Calculated properties

InAl3As4 [P-43m], cadmium substituting for aluminum, ordered phase of the alloy by HSE06 => distance between Cd and its nearest neighbor As in the 0 charge state 2.58 angstrom, distance of the Cd atom from the lattice site, charge 0 0.07 angstrom, distance between Cd and its nearest neighbor As in the -1 charge state 2.60 angstrom, distance of the Cd atom from the lattice site, charge -1 0.01 angstrom